Q: What does LDA give for a (010) slab of PdNi3 (C2/m) (7.7 Å film)?
A: The density of states N(E) averaged over approximately E_F ± 0.2 eV is 1.828 states/eV per atom, the DOS spin polarization near E_F is -81.30 % and the maximum atom-resolved spin moment is 0.839 μ_B.